| Formula | Symmetry | System | Theory | Remark | Work function [eV] |
|---|---|---|---|---|---|
| ScHfTe$_4$ | P2/m, No. 10 | 2D sheet, 1 layer | r2SCAN+D3(BJ) | - | 5.76 |
| SrZn2InGa | I4mm | (100) surface, 4.4 Å film | GGA-PBEsol | - | 3.51 |
| WReSeS$_3$ | - | 2D sheet | GGA-PBEsol | doubtful | 4.19 |
| Zr$_3$Zn$_4$In$_2$ | C2/m, No. 12 | (110) slab, 7.9 Å film | mBEEF | - | 4.29 |